DFT results

Si on Ga's site with added H near the interface of Si3N4 on the polar faces of GaN, 0.8 Å deep in GaN, interface 1, Ga-face (0001) GaN/Si3N4 / r2SCAN (remark: one site in one model; its depth differs with its charge; this method missed its lab check) / length of the N-H bond, charge +2 1.040 angstrom / harmonic-approximation N-H stretch wavenumber ν̃ at q = +2 3077 cm⁻¹ / fundamental N-H stretch frequency (anharmonic), charge state +2 2820 cm⁻¹ / harmonic N-D bond-stretching wavenumber, charge state q = +2 2248 cm⁻¹ / anharmonic ν(N-D), q = +2 2113 cm⁻¹
Al on Si's site with added H near the interface of nitrided SiO2 on the polar faces of 4H-SiC, 0.5 Å from interface 1 into the 4H-SiC, Si-face (0001) 4H-SiC in contact with nitrided SiO2 / r2SCAN (remark: one site in one model; its depth differs with its charge; this method missed its lab check) / length of the N-H bond, charge 0 1.024 angstrom / harmonic-approximation N-H stretch wavenumber ν̃ at q = 0 3406 cm⁻¹ / fundamental N-H stretch frequency (anharmonic), charge state 0 3260 cm⁻¹ / harmonic N-D bond-stretching wavenumber, charge state q = 0 2489 cm⁻¹ / anharmonic ν(N-D), q = 0 2410 cm⁻¹
complex of one nitrogen vacancy and 2 hydrogen atoms near the interface of Al2O3 on GaN(0001), 0.9 Å deep in GaN, interface 2, N-face (000-1) GaN/Al2O3 / r2SCAN (remark: one site in one model; this method missed its lab check) / length of the N-H bond, charge +3 1.014 angstrom / harmonic-approximation N-H stretch wavenumber ν̃ at q = +3 3473 cm⁻¹ / fundamental N-H stretch frequency (anharmonic), charge state +3 3308 cm⁻¹ / harmonic N-D bond-stretching wavenumber, charge state q = +3 2538 cm⁻¹ / anharmonic ν(N-D), q = +3 2449 cm⁻¹